DFT results

[rev-vdW-DF2] F_Se in a puckered GeSe single layer without substrate (remark: its spin or shape changed in this method; such values missed their lab check): (+/0) CTL above the VBM = 0.74 eV, (+/0) CTL below the CBM = 0.44 eV, ε(+1/0) − E_vac = -3.97 eV
[RPBE//rev-vdW-DF2] elementary step Ir(hfac)(CO)2* → Ir(hfac)(CO)* + CO* on O-precovered Ir(211) (7.7 O/nm²), 1.82 nm² cell, hfac: hexafluoroacetylacetonate (remark: the barrier may be far too high, as the path may not begin at the reactant's lowest pose; the reactant is unbound in this method, so this means little): barrier height from the adsorbed reactant to the transition state = 1.11 eV
[PBEsol on HSE06 geometries] wurtzite AlN, C substitutional on N complexed with a C substitutional on N, charge +1, spin 1/2, about Cs symmetry, nucleus: Al with 3 N at 1.86 to 1.91 Å and 1 C at 2.16 Å, 2.16 Å from the atom with the most spin, mean of 2 alike (remark: this charge is never the stable one; the isotropic part lacks core polarization): ²⁷Al isotropic hyperfine coupling constant = 71.1 MHz, axial part b of the aluminum-27 hyperfine interaction (A∥ = A_iso + 2b) = 8.51 MHz
[DD-PBE0 on HSE06 geometries] h-BN (space group #194), N antisite on the B site complexed with a H interstitial defect, at the measured lattice, charge -2, spin 1/2, about C1 symmetry, nucleus: B with 3 N at 1.43 to 1.44 Å, 2.39 Å from the atom with the most spin: ¹¹B isotropic HFCC = 29.5 MHz, dipolar hyperfine coupling T of ¹¹B (A∥ = a_iso + 2T) = 5.60 MHz, boron-11 quadrupole coupling constant (QCC) = 4.11 MHz, site spin magnetisation (Voronoi-cell integration) = 0.023 electrons
[r2SCAN with half a core hole] amorphous In-Ga-Zn oxide (In:Ga:Zn = 2:1:1), O atom (neighbours Ga at 1.89 Å (which has 5 O), Zn at 2.10 Å (5 O), In at 2.16 Å (5 O), In at 2.37 Å (6 O)), defect-free, quenched sample 5, 1 eV broadening, energy scale calibrated to ZnO's measured peak (remark: not checked against measurements; a learned potential made the glass): oxygen K-edge photoabsorption cross section at peak 1 of 3 = 0.85 Mb, cross section at the 2nd of 3 maxima in the O K-edge NEXAFS = 0.93 Mb, O K-edge absorption cross section at the 3rd of 3 peaks = 0.94 Mb
[RPBE//r2SCAN+rVV10] Nb(110) clean surface, reaction H2O → OH* + H* (dissociative adsorption), A = 1.23 nm² per surface cell (remark: r2SCAN+rVV10 missed its lab check on barriers): barrier height referenced to the adsorbed state = 0.26 eV, ETS relative to separated reactants = 0.04 eV, reverse activation energy = 2.30 eV
[r²SCAN] polar orthorhombic (Pca21) HfO2 with Mg on 6.25% of the cation sites and compensating vacancies on 3.12% of the O sites, clamped to the polar phase's (111) plane at -2% biaxial strain, in its own lowest orientation, one quasi-random Hf30Mg2O62 cell (remark: not checked against measurements): energy above the polar Pca2_1 film = 0.0 meV per formula unit
[r²SCAN] amorphous In-Zn oxide (In:Zn = 2:1), O atom (bonded to 3 In; 2.12 Å from the defect) at interstitial H (charge +1; as a hydroxyl; nearest metals Zn at 2.4 Å, In at 2.6 Å, In at 2.8 Å, In at 2.8 Å and In at 3.4 Å) (remark: such values missed their lab check; a learned potential made the glass; includes a lasting rearrangement of the glass): ¹⁷O quadrupole coupling C_Q (eQV_zz/h) = 2.74 MHz, asymmetry ηQ of the quadrupole coupling tensor = 0.46
[HSE] P occupying a lattice site of Si with additional H near the interface between a film of SiO2 and its Si(001) substrate, 7.8 Å from interface 1 on the Si side (remark: one site in one model; shallow levels aren't counted; the passivant doesn't stay bonded at the defect): equilibrium charge state at EF = E_VBM of Si = 2 e, most stable charge state for a Fermi level at the Si conduction-band edge = 0.00 e
[transition-state theory on ωB97M-V//r2SCAN+rVV10] clean GaAs (110), reaction AsH2C(CH3)3(g) → AsHC(CH3)3* + H* (dissociative adsorption; AsHC(CH3)3 goes to the Ga atom and H to the As atom) at two bonded surface atoms (bare Ga and bare As), A = 1.35 nm² per surface cell (remark: r2SCAN+rVV10 missed its lab check on barriers): log10 of the rate constant in s⁻¹ from the adsorbed state at 400 °C = 1.8, log10 of the rate constant in s⁻¹ from the adsorbed state at 550 °C = 3.8, log10 of the rate constant in s⁻¹ from the adsorbed state at 700 °C = 5.3
[LDA on r2SCAN+rVV10 geometries] ferroelectric orthorhombic (Pca2_1) ZrO2(001) sandwiched between RhAl(110) electrodes under short-circuit conditions, 8 cation layers, mismatch taken up by straining the CsCl-type RhAl, abrupt interfaces, no domain walls, P = 0 taken at cubic fluorite (remark: not checked against measurements): out-of-plane E-field in the film (negative if depolarizing) = 2.8 MV/cm
[harmonic transition-state theory on r2SCAN+rVV10//rev-vdW-DF2] elementary step Si(CH3)3(N(C(CH3)(NCH3))(CH3))(ads) → Me-amd(ads) + Si(CH3)3(ads) on the Co(0001) surface, Me-amd: N,N'-dimethylacetamidinate (remark: the same calculation in rev-vdW-DF2 missed its lab check on barriers): base-10 logarithm of the forward reaction rate constant in s⁻¹ at 200 °C = 2.6, base-10 logarithm of the forward reaction rate constant in s⁻¹ at 300 °C = 4.4, base-10 logarithm of the forward reaction rate constant in s⁻¹ at 400 °C = 5.6, log10 kb (s⁻¹ per site, unit coverages) at 300 °C = -3.9, log10 of the reaction probability per gas-surface collision at 300 °C = -2.4
[HSE06 band edges on the r2SCAN+rVV10 line-up] a shorted capacitor of polar (Pca21) Hf0.5Zr0.5O2 (001) between Mo(110) electrodes, 8 cation planes thick, ordered alloy, bcc Mo strained to fit the film, abrupt single-domain model, polarization counted from cubic fluorite, with Nb in place of the metal of the electrode's first plane at its top interface, polarized away from the top interface (remark: this method missed its lab check): electron SBH at the interface on the tail side of the polarization vector = 1.47 eV, conduction-band offset from the electrode Fermi level (P toward the interface) = 2.05 eV, φBp at the interface where P points from the electrode into the film = 4.30 eV, hole barrier height for polarization directed toward the interface = 3.72 eV
[rev-vdW-DF2] bare Al(111) surface, ordered monolayer of the carboxylic acid C19H38O2 (R-COOH → RCOO* + ½ H2, R = octadecyl) (remark: not checked against measurements; a thicker slab binds a little more weakly; a small difference, which magnifies errors): incremental reaction energy per added molecule (3.63 → 4.15 nm⁻², negative if exothermic) = -3.8 eV, incremental reaction energy per added molecule (4.15 → 4.84 nm⁻², negative if exothermic) = -2.5 eV
[B3LYP-D4/C-PCM] third intermediate in the aqueous cleavage of the Ge-Ge bond of Ge(OH)3-GeH3 (a cluster model of germanium) by water (helped by H3PO4), 3 further explicit waters, etchant at 1 mol/L, associative path; at this point: adduct: Ge–Ge_LG distance (LG: leaving group) = 2.438 Å
[PBE0-D3(BJ)/SMD//B3LYP-D4] the aqueous oxidation of the Si-Si bond of SiH(OH)-Si on an edge of a ten-atom cage cut from silicon and capped with H, as on a (100) face (a cluster model of silicon) by H2O2 with HF, 3 further explicit waters, etchant at 1 mol/L, its parts already together, multistep oxidation (remark: this method missed its lab check; the change with temperature is unreliable): base-10 logarithm of the per-bond Eyring rate in s⁻¹ at 80 °C and a pre-associated etchant concentration of 1 mol L⁻¹ = 1.5
[RPBE//r2SCAN+rVV10] bare rutile GeO2(110), etch step CF4(g) → CF3 (on 1 O) + F (on 1 Ge) (CF4 breaking its C-F bond), 1.07 nm² cell (remark: not checked against measurements; sensitive to the slab's thickness): energy of adsorption before reaction (negative = favourable) = 0.23 eV, E_rxn (product minus isolated reactants) = -0.37 eV
[PBEsol on r2SCAN+rVV10 geometries] a shorted capacitor of polar (Pca21) Hf0.5Zr0.5O2 (111) between Rh(111) electrodes, 6 cation planes thick, ordered alloy, fcc Rh strained to fit the film, abrupt single-domain model, polarization counted from cubic fluorite, with 1 O added for each outermost cation at its top interface, polarized toward the top interface (remark: not checked against measurements): out-of-plane E-field in the film (negative if depolarizing) = 4.6 MV/cm
[rev-vdW-DF2] atomic Si adsorbed on Si-terminated NbSi2(10-12) precovered with 3.9 N per nm², in-plane cell area 1.53 nm² (remark: the surface itself rearranges; the layer rearranges into a lower form than its reference; the search may have missed a lower arrangement of the layer): Bader charge on the adsorbate (net) = -0.03 e, adsorbate-induced work function change = -0.05 eV, top harmonic vibrational frequency of the adsorbed species = 303 cm^-1
[PBEsol on r2SCAN geometries] Ti2AlN (space group P63/mmc), Nb on Ti's site (remark: not checked against measurements): Nb impurity formation energy, referenced to bulk Nb and bulk Ti = 0.85 eV
[r²SCAN] interstitial H in amorphous In-Mg oxide (In:Mg = 5:1), charge +1, as a hydroxyl whose O is bonded to Mg at 2.17 Å, In at 2.24 Å, In at 2.25 Å, with the next O 1.79 Å from H (remark: a learned potential made the glass; this method's wavenumbers just missed their lab check): harmonic vibrational frequency of the O-H stretch = 3142 cm^-1, d(O–H) = 0.995 Å, Bader charge of H = 0.61 e
[PBEsol ΔSCF on r2SCAN+rVV10 geometries] (0001)-oriented wurtzite-phase ZnO, surface-hydroxylated to 5.6 bridging OH groups/nm², N atom (in H8NSi3; bonded to 3 Si, and to Zn of the surface) of reacted trisilylamine (split into H8NSi3 (on O and Zn) and H (on Zn)), areal coverage of 0.92 per square nanometer (remark: not checked against measurements; the slab has an unscreened polarization field; other products may be lower): N 1s binding energy shift relative to N bonded to 3 Si in gas-phase SiH3(NSi2H6) = -2.66 eV
[HSE] zincblende SiC, B substitutional on C complexed with a C vacancy, 3C polytype, charge 0, spin 1/2, about Cs symmetry, nucleus: C with 4 Si at 1.86 to 1.90 Å, 4.83 Å from the atom with the most spin, mean of 2 alike: principal ¹³C hyperfine coupling constant of smallest magnitude = 16.5 MHz, principal ¹³C hyperfine coupling constant of intermediate magnitude = 16.7 MHz, principal ¹³C hyperfine coupling constant of largest magnitude = 27.0 MHz, core spin-polarisation contribution to the ¹³C Fermi contact term = -3.19 MHz
[HSE] near-interface Ge dangling bond with three Ge–Si back bonds in the SiO2/unstrained Si0.75Ge0.25(001) system, 0.5 Å into the Si0.75Ge0.25 from interface 2, total charge +1, reaction: Ge-H → bare Ge + H in a nearby bond (remark: one path at one site in one model; the products have a lower arrangement; this method missed its lab check): reverse activation energy = 0.55 eV
[HISS] H-decorated V_Ga near the Si3N4/polar-face Al0.25Ga0.75N interface, 3.2 Å into Al0.25Ga0.75N from its metal-face (0001) plane, which forms interface 1 with Si3N4 (remark: one site in one model; a metastable level in HSE06; the defect moves or rebonds away from this site; includes a wider rearrangement of the stack; the same calculation in HSE06 missed its lab check): energy of the +4/+3 transition level relative to the valence-band edge of Al0.25Ga0.75N = 1.24 eV, energy of the +3/+2 transition level relative to the valence-band edge of Al0.25Ga0.75N = 1.02 eV
[ωB97M-V//r2SCAN+rVV10] (111) CaF2 surface, ligand transfer F* + Sn(acac)2 → acac* + SnF(acac), which hands acac to a top Ca atom (originally bonded to 7 F), surface area of 1.52 nm² per cell (remark: not checked against measurements): adsorption energy of the reactant in the initial state, negative when bound = -1.09 eV, ΔE_rxn (separated reactants → separated products) = 0.29 eV, final-state energy before desorption, relative to the separated reactants = -1.12 eV, ΔE_des of the gaseous product = 1.41 eV
[rev-vdW-DF2] bare Ru(0001) surface, ordered monolayer of the amine C18H39N (R-NH2 → RNH2*, R = octadecyl), coverage 4.54 molecules nm⁻², 2 per surface cell: number of tail bonds in the gauche conformation = 0 per cell, mean molecule–substrate bond count = 1 per molecule, mean bond length between adsorbate N and surface Ru = 2.24 Å
[PBEsol on r2SCAN geometries] Sb-for-Ti substitution in amorphous Ti35Al15N50, mean of the per-site values (remark: not checked against measurements; a learned potential made the glass; some hops don't start from their lowest state; only 1 site gave a value; sites were chosen for an easy hop of the host's atom): Eb(solute–V_Ti), neighbouring pair, positive for attraction = 0.33 eV, ΔQ relative to Ti self-diffusion (ΔEm − Eb, vacancy mechanism, Eb > 0 for attraction) = -0.68 eV
[RPBE//rev-vdW-DF2] reaction Al(dmap)(CH3)* → Al(CH3)* + dmap* on Al/Cu-terminated η2-CuAl(001) (axes b < c < a), dmap: 1-dimethylamino-2-propoxide (remark: DFT didn't follow the whole path): barrier height from the adsorbed reactant to the transition state = 0.87 eV
[r²SCAN] cubic ZnS (F-43m) doped with In on 1.56% of the Zn sites (4.0×10²⁰ cm⁻³), host at its undoped r2SCAN lattice constants, with an ordered array of neutral impurities (remark: not checked against measurements): mean linear strain ε_lin if the fixed-cell constraint were released = 0.243 %, (Δa/a)/N_dopant = 6.08 Å³, theoretical bandgap variation arising from impurity-induced lattice strain alone = -0.034 eV
[LAK on r2SCAN geometries] amorphous InGaZnO_x (In/Ga/Zn molar ratio 5/1/3), O atom (bonded to 2 Ga and 2 Zn; 3.05 Å from the defect) at an O vacancy (charge 0; the missing O was bonded to 3 In and 1 Zn; nearest metals Zn at 1.7 Å, In at 2.0 Å, In at 2.2 Å, In at 2.8 Å and Zn at 3.0 Å) (remark: such values missed their lab check; a learned potential made the glass; it may ionize in a larger cell): ¹⁷O quadrupole coupling C_Q (eQV_zz/h) = 1.73 MHz
[HSE] beta-Ga2O3 (space group C2/m), Li on Ga's site next to Zr on Ga's site, charge +1, spin 1, on the Ga site with 4 O at a mean 1.84 Å and the Ga site with 6 O at a mean 2.00 Å, about C1 symmetry, nucleus: O with 3 Ga at 1.86 to 2.00 Å, 4.95 Å from the atom with the most spin: a_iso(¹⁷O) = -14.8 MHz, ¹⁷O anisotropic HFCC A_aniso (A∥ = A_iso + 2A_aniso) = -10.5 MHz, ¹⁷O CQ = 3.89 MHz, asymmetry of the EFG tensor = 0.12, site spin magnetisation (Voronoi-cell integration) = 0.117 electrons, Ns↑ − Ns↓ in the atom's PAW sphere = 0.004 electrons